Relaxed structures from a DFT study of vanadium (V, which isn't a vacancy) on Cd's site in Mg3CdTe4 (P-43m)

They can include metastable forms and reference structures, such as a clean host or a free molecule. Learned potentials proposed many of the starting structures, and made any amorphous part.

A periodic cell (Cd5Mg18Te24V, net moment 3 μB), relaxed in HSE06:
48
Lattice="6.4584 -6.4584 6.4584 6.4584 -6.4584 -6.4584 6.4584 12.9167 0" pbc="T T T"
Te 8.005 -4.911 -4.916
Te 11.354 4.923 -4.914
Te 11.274 -1.647 -4.825
Te 8.093 1.647 -4.826
Mg 9.656 -6.455 -3.27
Mg 6.462 -3.259 -3.273
Mg 12.902 3.268 -3.276
Mg 9.707 6.466 -3.266
Mg 12.908 -3.237 -3.225
Mg 9.685 0.002 -3.233
Mg 6.461 3.238 -3.225
Te 11.248 -4.83 -1.65
Te 8.095 -1.664 -1.657
Te 11.277 1.667 -1.656
Te 8.121 4.831 -1.65
Te 4.842 -4.838 -1.643
Te 1.686 -1.682 -1.582
Te 14.534 -1.637 -1.622
Te 4.838 1.638 -1.616
Te 17.702 1.666 -1.552
Te 14.532 4.838 -1.647
Cd 6.46 -6.461 0.013
Cd 12.907 -6.441 -0.012
Mg 3.284 -3.283 0.039
Mg 9.674 -3.24 0.016
Mg 16.159 -3.2 0.02
Cd 6.474 -0.027 -0.007
Cd 12.899 0.023 -0.013
Mg 3.208 3.203 0.019
Mg 9.697 3.243 0.016
Mg 16.089 3.281 0.035
Cd 6.467 6.439 -0.005
Te 11.28 -8.074 1.639
Te 11.28 -1.629 1.631
Te 8.092 1.631 1.632
Te 14.521 1.647 1.649
Te 8.09 8.079 1.645
Te 8.084 -4.834 1.674
Te 4.843 -1.646 1.656
Te 11.283 4.842 1.674
Mg 9.688 0.002 3.234
Mg 9.701 -6.461 3.26
Mg 6.451 -3.236 3.277
Mg 12.91 3.23 3.267
Mg 9.676 6.474 3.27
Te 8.099 -1.628 4.84
Te 11.273 1.629 4.848
V 12.93 6.442 6.3

A periodic cell (Cd5Mg18Te24V, charge -1, net moment 4 μB), relaxed in HSE06:
48
Lattice="6.4584 -6.4584 6.4584 6.4584 -6.4584 -6.4584 6.4584 12.9167 0" pbc="T T T"
Te 8.083 -4.808 -4.881
Te 11.286 4.82 -4.892
Te 11.301 -1.606 -4.825
Te 8.069 1.611 -4.824
Mg 9.643 -6.43 -3.291
Mg 6.471 -3.252 -3.279
Mg 12.894 3.26 -3.286
Mg 9.729 6.436 -3.293
Mg 12.903 -3.231 -3.227
Mg 9.685 0.003 -3.22
Mg 6.463 3.232 -3.226
Te 4.838 -4.839 -1.653
Te 14.535 4.838 -1.658
Te 11.284 -11.283 -1.563
Te 11.263 -4.836 -1.643
Te 14.547 -1.651 -1.633
Te 8.085 -1.643 -1.637
Te 4.824 1.649 -1.628
Te 11.289 1.646 -1.638
Te 8.109 4.836 -1.647
Te 8.086 11.271 -1.573
Cd 6.459 -6.46 -0.001
Cd 12.884 -6.48 -0.001
Mg 3.24 -3.236 -0.022
Mg 9.668 -3.249 0.008
Mg 16.147 -3.24 0.021
V 0.011 -0.001 0
Cd 6.448 -0.008 -0.005
Cd 12.927 0.006 -0.008
Mg 3.225 3.243 0.024
Mg 9.702 3.249 0.005
Mg 16.132 3.237 -0.023
Cd 6.492 6.479 -0.001
Te 11.25 -8.082 1.649
Te 4.831 -1.639 1.638
Te 11.279 -1.638 1.625
Te 8.091 1.642 1.626
Te 14.538 1.641 1.636
Te 8.081 -4.827 1.664
Te 11.287 4.83 1.661
Te 8.12 8.085 1.65
Mg 9.684 0 3.224
Mg 9.649 -6.487 3.292
Mg 6.415 -3.254 3.28
Mg 12.946 3.251 3.275
Mg 9.723 6.488 3.292
Te 8.091 -1.626 4.82
Te 11.279 1.623 4.822

A periodic cell (Cd5Mg18Te24V, charge +3), relaxed in HSE06 with forces of up to 0.13 eV/Å left:
48
Lattice="6.4584 -6.4584 6.4584 6.4584 -6.4584 -6.4584 6.4584 12.9167 0" pbc="T T T"
V 12.908 6.46 -6.452
Te 7.895 -5.014 -5.014
Te 11.47 5.018 -5.016
Te 11.274 -1.67 -4.815
Te 8.098 1.672 -4.815
Mg 9.687 0.001 -3.264
Mg 9.768 -6.535 -3.191
Mg 6.369 -3.156 -3.191
Mg 12.997 3.16 -3.195
Mg 9.607 6.536 -3.195
Te 8.102 -8.096 -1.655
Te 11.248 -4.799 -1.666
Te 8.118 -1.673 -1.681
Te 11.257 1.673 -1.68
Te 8.126 4.799 -1.669
Te 14.517 -1.586 -1.599
Te 4.857 1.585 -1.595
Te 11.271 8.095 -1.649
Te 11.475 -11.465 -1.436
Te 7.886 11.473 -1.43
Mg 16.067 -3.282 -0.098
Mg 3.303 3.281 -0.097
Cd 6.46 -6.46 -0.011
Cd 12.898 -6.368 -0.004
Mg 9.695 -3.215 0.011
Cd 6.556 -0.027 0
Cd 12.819 0.022 -0.002
Mg 9.677 3.215 0.009
Cd 6.478 6.365 -0.005
Mg 9.626 -9.623 0.089
Mg 9.745 9.627 0.084
Te 11.264 -8.052 1.632
Te 8.075 -4.839 1.621
Te 4.855 -1.655 1.631
Te 14.512 1.656 1.632
Te 11.297 4.84 1.619
Te 8.106 8.06 1.628
Te 11.26 -1.625 1.655
Te 8.113 1.626 1.655
Mg 9.728 -6.354 3.199
Mg 6.575 -3.169 3.194
Mg 12.89 -3.224 3.227
Mg 6.479 3.224 3.226
Mg 12.793 3.169 3.194
Mg 9.643 6.356 3.192
Mg 9.687 0 3.253
Te 8.061 -1.609 4.881
Te 11.311 1.608 4.884

A periodic cell (Cd5Mg18Te24V, charge -2, net moment 5 μB), relaxed in HSE06:
48
Lattice="6.4584 -6.4584 6.4584 6.4584 -6.4584 -6.4584 6.4584 12.9167 0" pbc="T T T"
V 12.926 6.428 -6.414
Te 8.01 -4.813 -4.819
Te 11.261 -1.649 -4.818
Te 8.1 1.654 -4.822
Te 11.339 4.82 -4.804
Mg 9.618 -6.427 -3.264
Mg 9.74 6.439 -3.25
Mg 6.442 -3.234 -3.22
Mg 12.911 -3.218 -3.226
Mg 9.686 0.009 -3.229
Mg 6.455 3.219 -3.225
Mg 12.932 3.244 -3.227
Te 11.27 -4.82 -1.662
Te 8.093 4.817 -1.662
Te 8.132 -8.127 -1.624
Te 4.787 -4.787 -1.616
Te 8.087 -1.615 -1.631
Te 14.577 -1.641 -1.64
Te 4.798 1.64 -1.634
Te 11.294 1.625 -1.629
Mg 9.761 -9.75 -0.035
Cd 12.908 -6.483 0.003
Mg 9.683 -3.232 -0.015
Mg 16.203 -3.192 0.037
Cd 6.433 0.011 0.002
Cd 12.94 -0.019 -0.004
Mg 3.166 3.194 0.036
Mg 9.688 3.236 -0.016
Cd 6.469 6.478 0.012
Cd 12.918 6.454 -0.017
Mg 9.608 9.749 -0.032
Te 8.102 -4.796 1.638
Te 4.787 -1.612 1.622
Te 11.279 -1.641 1.63
Te 8.09 1.645 1.629
Te 14.577 1.615 1.618
Te 11.262 4.805 1.64
Te 11.255 -8.101 1.663
Te 8.12 8.103 1.67
Mg 6.425 -3.228 3.214
Mg 9.685 0.002 3.224
Mg 12.934 3.224 3.208
Mg 9.629 -6.489 3.259
Mg 9.752 6.502 3.274
Te 4.938 -4.855 4.844
Te 8.101 -1.649 4.793
Te 11.271 1.645 4.802
Te 14.457 4.843 4.811

A periodic cell (Cd5Mg18Te24V, charge +3), relaxed in DD-RSH-CAM:
48
Lattice="6.4584 -6.4584 6.4584 6.4584 -6.4584 -6.4584 6.4584 12.9167 0" pbc="T T T"
V 6.452 -6.453 -6.448
Te 7.897 -5.013 -5.009
Te 11.469 5.018 -5.01
Te 11.264 -1.678 -4.815
Te 8.107 1.679 -4.813
Mg 9.686 0.001 -3.268
Mg 9.776 -6.551 -3.184
Mg 6.355 -3.149 -3.184
Mg 13.013 3.15 -3.186
Mg 9.597 6.554 -3.185
Te 8.111 -8.106 -1.65
Te 11.24 -4.797 -1.674
Te 8.122 -1.677 -1.692
Te 11.252 1.676 -1.691
Te 8.133 4.796 -1.676
Te 14.506 -1.598 -1.605
Te 4.867 1.597 -1.6
Te 11.263 8.105 -1.645
Te 11.468 -11.464 -1.433
Te 7.894 11.473 -1.429
Mg 16.059 -3.289 -0.113
Mg 3.31 3.288 -0.112
Cd 6.46 -6.46 -0.013
Cd 12.898 -6.361 -0.002
Mg 9.695 -3.212 0.002
Cd 6.561 -0.029 0
Cd 12.814 0.025 -0.002
Mg 9.677 3.212 0
Cd 6.477 6.359 -0.003
Mg 9.622 -9.618 0.109
Mg 9.749 9.62 0.106
Te 11.258 -8.045 1.642
Te 8.083 -4.831 1.615
Te 4.862 -1.664 1.642
Te 14.506 1.665 1.642
Te 11.289 4.832 1.614
Te 8.112 8.052 1.639
Te 11.254 -1.631 1.654
Te 8.118 1.632 1.654
Mg 9.735 -6.332 3.196
Mg 6.592 -3.169 3.195
Mg 12.898 -3.219 3.22
Mg 9.686 0 3.248
Mg 6.472 3.219 3.219
Mg 12.776 3.168 3.194
Mg 9.636 6.336 3.193
Te 8.067 -1.604 4.877
Te 11.305 1.603 4.879

A periodic cell (Cd5Mg18Te24V, charge +3), relaxed in DD-RSH-CAM with forces of up to 0.13 eV/Å left:
48
Lattice="6.4584 -6.4584 6.4584 6.4584 -6.4584 -6.4584 6.4584 12.9167 0" pbc="T T T"
V 6.457 -6.449 -6.448
Te 8.023 -4.9 -4.89
Te 11.359 4.912 -4.893
Te 11.271 -1.66 -4.83
Mg 6.418 -3.239 -3.26
Mg 9.689 -0.018 -3.254
Mg 12.955 3.242 -3.253
Mg 9.681 6.499 -3.253
Mg 9.68 -6.509 -3.242
Mg 6.451 3.24 -3.221
Te 11.244 -4.81 -1.666
Te 8.085 -1.664 -1.687
Te 11.27 1.669 -1.694
Te 8.119 4.837 -1.672
Te 14.523 -1.625 -1.618
Te 4.839 1.628 -1.625
Te 14.562 4.807 -1.628
Te 11.256 8.11 -1.633
Te 1.566 -1.558 -1.536
Te 17.802 1.567 -1.541
Cd 6.455 -6.456 -0.044
Cd 12.91 -6.458 0.021
Mg 3.233 -3.225 0.024
Mg 9.666 -3.231 -0.011
Mg 16.159 -3.209 -0.026
Cd 6.487 -0.02 -0.02
Cd 12.874 0.013 -0.009
Mg 3.231 3.209 -0.031
Mg 9.688 3.23 -0.04
Mg 16.133 3.224 0.021
Cd 6.508 6.432 0.004
Te 8.078 -4.834 1.647
Te 14.547 -4.78 1.62
Te 11.252 -1.633 1.637
Te 8.12 1.63 1.633
Te 14.517 1.662 1.648
Te 11.274 4.818 1.648
Te 11.235 -8.076 1.65
Te 4.85 -1.656 1.663
Te 8.127 8.087 1.665
Mg 6.488 3.214 3.224
Mg 9.679 -6.422 3.258
Mg 6.489 -3.24 3.26
Mg 9.693 -0.004 3.259
Mg 12.896 3.235 3.264
Mg 9.69 6.428 3.261
Te 8.08 -1.623 4.852
Te 11.291 1.625 4.859

A periodic cell (Cd5Mg18Te24V, charge +2, net moment 1 μB), relaxed in DD-RSH-CAM:
48
Lattice="6.4584 -6.4584 6.4584 6.4584 -6.4584 -6.4584 6.4584 12.9167 0" pbc="T T T"
Te 8.017 -4.912 -4.904
Te 11.363 4.908 -4.904
Te 11.276 -1.659 -4.833
Te 8.097 1.661 -4.832
Mg 9.686 0 -3.264
Mg 12.95 3.235 -3.25
Mg 9.691 -6.492 -3.245
Mg 6.428 -3.242 -3.249
Mg 9.691 6.489 -3.245
Te 11.257 -4.825 -1.667
Te 8.102 -1.664 -1.683
Te 11.274 1.659 -1.683
Te 8.122 4.823 -1.669
Te 8.112 -8.111 -1.64
Te 14.536 -1.623 -1.625
Te 4.843 1.621 -1.623
Te 11.273 8.101 -1.636
Te 11.362 -11.363 -1.545
Te 1.561 -1.561 -1.545
Cd 6.464 -6.465 -0.017
Cd 12.899 -6.424 -0.006
Mg 3.242 -3.238 0.012
Mg 9.682 -3.234 -0.018
Mg 16.143 -3.217 -0.025
V 0.003 -0.002 0.002
Cd 6.504 -0.027 -0.019
Cd 12.876 0.023 -0.019
Mg 3.235 3.215 -0.026
Mg 9.694 3.232 -0.019
Mg 16.142 3.23 0.015
Cd 6.481 6.419 -0.006
Te 8.097 -4.828 1.627
Te 11.263 -1.63 1.637
Te 8.109 1.632 1.638
Te 11.284 4.821 1.627
Te 11.257 -8.082 1.659
Te 4.851 -1.664 1.66
Te 14.529 1.658 1.66
Te 8.124 8.078 1.658
Mg 9.679 -6.421 3.238
Mg 6.509 -3.247 3.24
Mg 12.914 -3.223 3.225
Mg 6.459 3.225 3.225
Mg 12.871 3.24 3.242
Mg 9.703 6.416 3.235
Mg 9.687 0.002 3.253
Te 8.085 -1.632 4.851
Te 11.293 1.629 4.854

A periodic cell (Cd5Mg18Te24V, charge +1, net moment 2 μB), relaxed in DD-RSH-CAM:
48
Lattice="6.4584 -6.4584 6.4584 6.4584 -6.4584 -6.4584 6.4584 12.9167 0" pbc="T T T"
V 12.912 6.461 -6.454
Te 8.016 -4.899 -4.898
Te 11.352 4.902 -4.898
Te 11.267 -1.66 -4.827
Te 8.105 1.661 -4.825
Mg 9.698 -6.493 -3.228
Mg 6.422 -3.215 -3.232
Mg 9.688 0.001 -3.249
Mg 12.948 3.218 -3.233
Mg 9.673 6.497 -3.228
Te 11.252 -4.817 -1.66
Te 8.102 -1.659 -1.671
Te 11.274 1.658 -1.669
Te 8.122 4.816 -1.662
Te 4.809 -4.808 -1.633
Te 14.531 -1.628 -1.627
Te 4.841 1.626 -1.625
Te 14.562 4.81 -1.636
Te 1.56 -1.561 -1.549
Te 17.805 1.565 -1.55
Mg 9.677 -9.671 0.043
Cd 6.457 -6.459 -0.001
Cd 12.902 -6.418 0
Mg 9.689 -3.22 -0.003
Mg 16.132 -3.234 -0.037
Cd 6.488 -0.026 -0.004
Cd 12.888 0.024 -0.002
Mg 3.24 3.233 -0.037
Mg 9.684 3.219 -0.004
Cd 6.473 6.415 -0.003
Mg 9.692 9.675 0.041
Te 8.091 -4.82 1.631
Te 11.272 -1.628 1.636
Te 8.099 1.629 1.635
Te 11.279 4.822 1.63
Te 8.108 8.071 1.649
Te 11.261 -8.068 1.651
Te 4.836 -1.66 1.652
Te 14.533 1.664 1.654
Mg 9.685 -6.414 3.239
Mg 6.499 -3.226 3.241
Mg 12.911 -3.22 3.221
Mg 9.685 0.001 3.233
Mg 6.458 3.22 3.22
Mg 12.868 3.227 3.242
Mg 9.683 6.416 3.236
Te 8.083 -1.621 4.843
Te 11.288 1.619 4.844

A periodic cell (Cd5Mg18Te24V, net moment 3 μB), relaxed in DD-RSH-CAM:
48
Lattice="6.4584 -6.4584 6.4584 6.4584 -6.4584 -6.4584 6.4584 12.9167 0" pbc="T T T"
Te 8.038 -4.876 -4.882
Te 11.321 4.887 -4.881
Te 11.275 -1.643 -4.818
Te 8.092 1.646 -4.819
Mg 9.664 -6.453 -3.26
Mg 6.463 -3.25 -3.26
Mg 12.899 3.258 -3.263
Mg 9.7 6.463 -3.255
Mg 12.909 -3.237 -3.229
Mg 9.684 0.003 -3.232
Mg 6.46 3.238 -3.227
Te 8.1 -1.66 -1.654
Te 11.27 1.662 -1.654
Te 4.84 -4.837 -1.645
Te 11.254 -4.822 -1.648
Te 1.712 -1.706 -1.621
Te 14.537 -1.646 -1.627
Te 4.835 1.645 -1.621
Te 17.678 1.689 -1.593
Te 8.116 4.824 -1.648
Te 14.534 4.835 -1.649
Mg 9.634 -9.634 0.037
Cd 6.46 -6.461 0.017
Cd 12.912 -6.441 -0.013
Mg 9.676 -3.238 0.014
Mg 16.15 -3.21 0.022
Cd 6.476 -0.019 -0.009
Cd 12.897 0.014 -0.015
Mg 3.218 3.213 0.021
Mg 9.694 3.241 0.015
Cd 6.463 6.439 -0.007
Mg 9.741 9.631 0.04
Te 11.286 -8.077 1.641
Te 11.273 -1.634 1.635
Te 8.098 1.636 1.635
Te 14.528 1.641 1.644
Te 8.085 8.083 1.647
Te 8.089 -4.826 1.674
Te 4.838 -1.64 1.65
Te 11.277 4.832 1.674
Mg 9.71 -6.458 3.25
Mg 9.687 0.002 3.233
Mg 6.45 -3.224 3.266
Mg 12.91 3.219 3.256
Mg 9.668 6.47 3.26
Te 8.105 -1.634 4.836
Te 11.267 1.634 4.842
V 12.928 6.443 6.314

A periodic cell (Cd5Mg18Te24V, charge -1, net moment 4 μB), relaxed in DD-RSH-CAM:
48
Lattice="6.4584 -6.4584 6.4584 6.4584 -6.4584 -6.4584 6.4584 12.9167 0" pbc="T T T"
Te 11.274 4.811 -4.876
Te 8.1 -4.792 -4.849
Te 11.298 -1.61 -4.821
Te 8.072 1.615 -4.821
Mg 9.65 -6.431 -3.284
Mg 6.469 -3.247 -3.271
Mg 12.892 3.259 -3.281
Mg 9.726 6.435 -3.287
Mg 12.903 -3.231 -3.228
Mg 9.685 0.003 -3.221
Mg 6.462 3.232 -3.227
Te 8.081 -8.082 -1.661
Te 11.292 8.081 -1.655
Te 11.263 -4.829 -1.643
Te 14.548 -1.656 -1.638
Te 8.091 -1.643 -1.637
Te 11.283 1.647 -1.64
Te 17.721 1.639 -1.583
Te 4.819 1.654 -1.632
Te 8.109 4.83 -1.649
Te 8.095 11.252 -1.596
Cd 6.459 -6.46 0
Cd 12.886 -6.48 -0.002
Mg 3.241 -3.235 -0.023
Mg 9.669 -3.248 0.008
Mg 16.147 -3.24 0.021
V 0.027 0.009 -0.003
Cd 6.449 -0.007 -0.004
Cd 12.927 0.005 -0.009
Mg 3.226 3.243 0.028
Mg 9.701 3.249 0.005
Mg 16.132 3.238 -0.023
Cd 6.49 6.479 -0.002
Te 4.827 -1.641 1.641
Te 11.275 -1.642 1.628
Te 8.095 1.646 1.629
Te 14.543 1.642 1.637
Te 11.249 -8.086 1.65
Te 8.086 -4.822 1.669
Te 11.282 4.825 1.66
Te 8.12 8.091 1.651
Mg 9.684 0 3.223
Mg 9.653 -6.49 3.288
Mg 6.411 -3.253 3.278
Mg 12.943 3.247 3.267
Mg 9.718 6.484 3.284
Te 8.096 -1.631 4.816
Te 11.274 1.625 4.817

A periodic cell (Cd5Mg18Te24V, charge -2, net moment 5 μB), relaxed in DD-RSH-CAM:
48
Lattice="6.4584 -6.4584 6.4584 6.4584 -6.4584 -6.4584 6.4584 12.9167 0" pbc="T T T"
V 12.929 6.417 -6.407
Te 8.042 -4.791 -4.807
Te 11.259 -1.655 -4.807
Te 8.101 1.66 -4.811
Te 11.3 4.802 -4.785
Mg 9.636 -6.424 -3.253
Mg 6.447 -3.226 -3.213
Mg 12.916 -3.219 -3.229
Mg 9.686 0.011 -3.231
Mg 12.924 3.234 -3.22
Mg 9.72 6.442 -3.237
Te 11.269 -4.801 -1.663
Te 8.093 4.799 -1.664
Te 8.135 -8.131 -1.646
Te 4.786 -4.784 -1.634
Te 8.099 -1.616 -1.635
Te 14.579 -1.647 -1.645
Te 4.8 1.646 -1.639
Te 11.283 1.628 -1.631
Mg 9.749 -9.735 -0.032
Cd 12.911 -6.48 0
Mg 9.685 -3.226 -0.01
Mg 16.189 -3.208 0.029
Cd 6.436 0.012 0.002
Cd 12.937 -0.021 -0.004
Mg 3.182 3.207 0.025
Mg 9.684 3.232 -0.012
Cd 6.468 6.475 0.01
Cd 12.919 6.452 -0.009
Mg 9.622 9.734 -0.033
Te 8.109 -4.781 1.646
Te 4.78 -1.621 1.627
Te 11.276 -1.643 1.636
Te 8.094 1.647 1.634
Te 14.58 1.622 1.621
Te 11.254 4.79 1.65
Te 11.254 -8.108 1.668
Te 8.123 8.114 1.676
Mg 9.643 -6.475 3.247
Mg 6.428 -3.223 3.213
Mg 12.908 -3.238 3.23
Mg 9.685 0.001 3.221
Mg 12.931 3.217 3.208
Mg 9.742 6.492 3.264
Te 4.908 -4.839 4.832
Te 8.106 -1.652 4.786
Te 11.266 1.647 4.795
Te 14.49 4.83 4.789
